DFT results

crystal; symmetry; case; method; remark; result; lab value
K2HfO3; Cmc21; -; r²SCAN; -; bulk modulus 53 GPa; -
FeRuSi₂; Fm-3m; -; r²SCAN; -; bulk modulus 269 GPa; -
scandium bromide; P6₃/mcm; -; r²SCAN+rVV10; -; theoretical direct gap E_g^dir 2.20 eV; ScBr3 (R-3): optical gap 3.5 eV (p to d band edge, approximate, optical absorption)
Na₄Pd₂O; I4/mmm; -; r²SCAN; -; "G-modulus 26 GPa; tensile modulus 67 GPa"; -
ThTe₂S; Cmcm; -; r²SCAN+rVV10, for the best-conducting or the mean polarisation; above a zero of ε1 at 3.30 eV that is too damped to count; first plasmon energy E_p (best-conducting or mean polarisation) 16.85 eV; -
CaY₂Ni₂; R-3m; -; r²SCAN; -; "crystal density 4.15 g/cc; cohesive energy (E_coh) 4.16 eV per atom; total DOS at the Fermi energy 0.966 per eV per atom"; -
sodium lutetium fluoride; P3; -; r²SCAN; -; "optical permittivity ε_opt 2.32; lowest optical phonon frequency at Γ 61 cm^-1; highest phonon frequency at Γ with the non-analytical term correction 464 cm^-1"; -
Tb₂O(SeO₃)₂; P4₂/ncm; (1 0 0) slab; r²SCAN; 4f levels left out; ionisation energy 7.41 eV; -
CaTi₂SnO₆; Pmc2₁; -; r²SCAN; -; V/N 11.9 Å^3/atom; -
InSbSe; Pm; -; MPB, on r²SCAN+rVV10 with the gap of HSE06; -; smallest centre-to-centre separation of a waveguide pair at λ = 1550 nm 1198 nm; -
aluminum molybdate; R-3; -; r²SCAN; -; net magnetic moment μ 0.00 Bohr magnetons per atom; -
lithium vanadium disulfide; P31m; -; r²SCAN; without scattering by spins; "lattice thermal conductivity along the a axis at room temperature from the Boltzmann transport equation with r2SCAN 5.50 W/(m K); lattice thermal conductivity along the b axis at room temperature (BTE, r2SCAN) 5.50 W/(m K); κ_L,c(300 K) from DFT (r2SCAN) + phonon BTE 1.59 W/(m K); isotopically pure average lattice thermal conductivity at room temperature (r2SCAN, BTE) 4.21 W/(m K); max. principal κ_L (300 K, BTE, r2SCAN) 5.50 W/(m K)"; -
Lu₃HfPt₄Sn₄; I-42m; -; Meep, on r²SCAN; -; "photomask dense-line image contrast 94.7 %; mask's best-focus shift between two pitches 6.1 nm"; -
Pd₅BH₄; I4/m; -; r²SCAN; -; "G-modulus 30 GPa; tensile modulus 83 GPa"; -
BaSrF; P4/nmm; -; r²SCAN; -; "crystal density 3.33 g/cc; ΔE vs. competing phases 65 meV/atom; cohesive energy (E_coh) 3.63 eV per atom; total DOS at the Fermi energy 0.69 per eV per atom"; -
Dy2Ni9Ga8; R-3m; -; r²SCAN; -; "ρλ product 19.0 10⁻¹⁶ Ω m²; ρλ along the best axis 11.2 10⁻¹⁶ Ω m²; worst-axis ρλ product 29.1 10⁻¹⁶ Ω m²; spin polarization of the current (negative for minority spin) -3 %"; -
ZnGa2GeN4; Pmn21; temperature: 300; Boltzmann equation in PET-MAD, on a structure that the potential relaxed and DFT didn't; -; "proportion of lattice thermal conductivity due to interband phonon tunnelling at room temperature (Boltzmann transport, machine-learned interatomic potential) 0.25 %; relative weight of the four-phonon channel in the scattering of phonons that carry heat, from MLIP-based Boltzmann transport at room temperature 3.2 %; κ-weighted median phonon MFP (MLIP, BTE, 300 K) 504.6 nm; BTE-calculated a-axis lattice thermal conductivity κ_L at room temperature using a machine learning potential (MLP) 89.96 W/(m K); lattice contribution to the thermal conductivity along b at room temperature (Boltzmann transport, ML interatomic potential) 95.58 W/(m K); MLIP-based BTE lattice thermal conductivity along c at room temperature 91.20 W/(m K)"; -
SrCdSi; F-43m; (331) surface; r²SCAN+rVV10; -; specific surface energy 0.72 J m-2; -
Zn5Be4Fe3Si6O24; P1; -; r²SCAN+U, at 300 K with vibrations; -; r2SCAN+U volume at room temperature including vibrational effects 11.26 Å^3/atom; -
CdSiSb₂; I-42d; -; G₀W₀@r²SCAN (with r²SCAN's spin-orbit coupling added); -; "smallest direct bandgap in single-shot GW (G₀W₀) with spin–orbit effects 0.79 eV; theoretical G0W0+SOC direct–fundamental gap difference 0.00 eV"; -
ordered Ge₀.₇₅Si₀.₂₅O₂; Cmmm; -; r²SCAN+rVV10; -; bulk modulus 274 GPa; -
ScHf₂Ir₂PdBiSb₂; Imm2; -; Meep, on r²SCAN with the gap of HSE06; -; "WGP extinction ratio at 365 nm 55.6 dB; wire-grid transmittance T at λ = 365 nm 59 %"; -
Pd₂Hg; P-3m1; (10-11) slab; r²SCAN+rVV10; -; specific surface energy 1.28 J m-2; -
Cs₇Li₄TlTa₄O₁₆; P1; -; r²SCANh; -; static k value 10.1; -
Na2MgSi; F-43m; -; HSE06+D3; -; "theoretical direct gap E_g^dir 1.54 eV; crystal density 2.14 g/cc; ΔE vs. competing phases 22 meV/atom"; -
ScAl2C2; P-3m1; -; GGA-PBEsol; -; V/N 11.5 Å^3/atom; -
WTe₅; Cmcm; (0 2 3) slab; r²SCAN+rVV10; -; E_vac − E_F 4.51 eV; -
CuPt₃O₄; Cmmm; -; r²SCAN+rVV10; -; V/N 12.2 Å^3/atom; -
IrAl₄; C2/m; -; r²SCAN; -; "G-modulus 68 GPa; tensile modulus 173 GPa"; -
CuZnAuSiTe4; I-4; (102) surface; r²SCAN; -; specific surface energy 0.29 J m-2; -
In₃Se₂S₂; R-3m; -; r²SCAN+rVV10; -; bulk modulus 42 GPa; -
TiNbVO₆; P2₁; -; r²SCAN, with HSE06's ε∞; -; "highest phonon frequency at Γ with the non-analytical term correction 847 cm^-1; largest principal refractive index 2.46"; -